Computed values

When Tl₂In₁₀Sn₃Te₁₉ [C2] (elements: In and Sn) is calculated with r2SCAN+rVV10, the lowest In–Sn antisite pair formation energy is 0.89 eV.